When Ru2FeV (Fm-3m) is calculated with DFT-PBEsol, the density of states within about 0.2 eV of the Fermi level is 0.940 states/eV per atom, the mean Fermi velocity is 3.018 10⁵ m/s, the spin polarisation near the Fermi level is -6.47 %, the shear modulus (Hill average) is 108.5 GPa, the Young's modulus (Hill average) is 284.7 GPa and the elastic constant C11 is 360.2 GPa.
We ran DFT-PBEsol on AuPbO2 (P63/mmc) and found that its computed band gap is 0.00 eV.
We ran GFN1-xTB (tight binding) on ordered Sn0.125Si0.875 (P3m1) ((0001) in-plane biaxial strain of -2%) and found that its density of states within about 0.2 eV of the Fermi level is 0.132 states/eV per atom, its energy relative to the unstrained cell is 9.852 meV/atom and its mean in-plane stress, positive in tension is -3.216 GPa.
We ran DFT-PBEsol on In3Ga2AlSb6 (Cm) (under biaxial strain of +1.5% in the (001) plane, other dimensions fixed) and found that its energy relative to the unstrained cell is 4.709 meV/atom and its mean in-plane stress, positive in tension is 1.582 GPa.
When Al4Zr2C5 (R-3m) (+1.5% biaxial strain in the (0001) plane) is calculated with optB88-vdW, the density of states within about 0.4 eV of the Fermi level is 0.166 states/eV per atom.
We ran DFT-PBE on InGa3Al2N6 (P3m1) and found that its hole mass (harmonic mean over directions) is 0.621 m_e.
When Y2SiGeO7 (Cm) (-2% uniaxial strain parallel to [010]) is calculated with GLLB-SC, the mean electron effective mass is 0.54 electron masses.
When PdPt3Ge4 (Pm) (+0.75% biaxial strain in the (010) plane) is calculated with PET-OMAD-S (machine-learned potential), the volume is 16.1 Å³ per atom.
We ran DFT-PBE on Ta2S5 (Pmmn) (remark: doubtful: it relaxed to a cell whose proportions differ from the given one's by over 8%) and found that its mean electron effective mass is 0.80 electron masses.
We ran DFT-PBE on dizirconium silicide (R-3m) and found that its elastic constant C13 is 77.95 GPa, its elastic constant C33 is 141.3 GPa and its elastic constant C44 is 70.08 GPa.
When HfZrWN3 (P3m1) is calculated with MACE-MPA-0 (machine-learned potential), the formation energy is -1.19 eV per atom.
We ran DFT-PBEsol on defect chalcopyrite mercury gallium selenide ((001) in-plane biaxial strain of +2%) and found that its mean electron effective mass is 0.10 electron masses.